DFT (LDA) run on trigonal IrTe2 (remark: doubtful: it includes the strain energy of another functional's geometry) finished: ΔE relative to the pyrite structure = 7.840 meV atom⁻¹
r²SCAN+rVV10 run on RuSe2 in Pnnm finished: ΔE relative to the pyrite structure = 19.43 meV atom⁻¹
r²SCAN+rVV10 run on ZnSe2 in P63/mmc (remark: doubtful: it includes the strain energy of another functional's geometry) finished: ΔE relative to the pyrite structure = 375.0 meV atom⁻¹
vdW-DF-cx run on PdTe2 in P6_3/mmc (remark: doubtful: it includes the strain energy of another functional's geometry) finished: ΔE relative to the pyrite structure = 156.5 meV atom⁻¹
DFT-PBE run on pyrite-type RuS2 in Pa-3, started as P1 (remark: doubtful: it includes the strain energy of another functional's geometry) finished: ΔE relative to the pyrite structure = -0.040 meV atom⁻¹
DFT-r2SCAN run on MnS2 in Fd-3m (remark: doubtful: it includes the strain energy of another functional's geometry) finished: ΔE relative to the pyrite structure = -236.5 meV atom⁻¹